Simulation summary

r²SCAN predicts that CaYAuSi3 (Fmmm) has a reflectance (450 nm) of 45 %, a reflectance (550 nm) of 48 %, a reflectance (633 nm) of 45 % and a reflectance (650 nm) of 44 %.
r2SCAN+rVV10 predicts that NiSb2Se4 (C2/m) has an electrons per atom (filled shells, Ni 3d) of 8.5, a band centre from the valence band top (filled shells, Ni 3d) of -2.53 eV, an electrons per atom (filled shells, Sb 5s) of 1.9, a band centre from the valence band top (filled shells, Sb 5s) of -8.76 eV, an electrons per atom (filled shells, Sb 5p) of 2.5 and an electrons per atom (filled shells, Se 4p) of 4.5.
r²SCAN predicts that Dy2Au2Sn (P42/mnm) has a reflectance (450 nm) of 57 %, a reflectance (550 nm) of 61 %, a reflectance (633 nm) of 60 % and a reflectance (650 nm) of 59 %.
r²SCAN gives CaPtAl (Pnma) a states at the Fermi level of 0.42 per eV per atom.
r²SCAN predicts that ScMnRh2 (Fm-3m) has a reflectance (450 nm) of 46 %, a reflectance (550 nm) of 53 %, a reflectance (633 nm) of 60 % and a reflectance (650 nm) of 61 %.
r²SCAN gives Ba2Ga3Al5 (P-4m2) a reflectance (450 nm) of 65 %, a reflectance (550 nm) of 61 %, a reflectance (633 nm) of 59 % and a reflectance (650 nm) of 58 %.
r2SCAN+rVV10 predicts that Ba8Pd3Au (R-3m) has a resistivity times mean free path along worst axis of 42.5 ×10⁻¹⁶ Ω m² and a spin polarisation of current of 43 %.
r²SCAN predicts that Ni8ZnP2 (P-1) has an interband ε2 (3 eV) of 11 and an interband ε2 (5 eV) of 7.1.
r²SCAN gives TaPd5Au2 (I4/mmm) an absorption of a small sphere in water (400 to 700 nm) of 11 μm²/μm³ and an absorption of a small sphere in water (700 to 1350 nm) of 3.2 μm²/μm³.
r2SCAN+SOC predicts that Co2FePdSe6 (R3) has a magnetic anisotropy constant of 0.53 MJ/m³, a magnetic anisotropy energy of 0.20 meV per magnetic atom, a magnetic anisotropy field of 6.4 T, a magnetic hardness parameter of 3.89, a bound on the energy product of 9 kJ/m³ and a spin magnetisation of 0.21 T.
r2SCAN shifted to the HSE06 gap predicts that ZnHfTeO6 (P-31c) has a refractive index at long wavelengths of 1.98, an electronic permittivity of 3.92, a refractive index at 589 nm of 2.02, a birefringence at long wavelengths of 0.120, a birefringence at 589 nm of 0.126 and a Abbe number of 37.
r²SCAN gives Zr3RhPdAuZn3 (P-6) a nearest neighbours (Au–Zn) of 2.63 Å, a nearest neighbours (Pd–Zn) of 2.65 Å, a nearest neighbours (Rh–Zn) of 2.68 Å and a nearest neighbours (Zr–Rh) of 2.74 Å.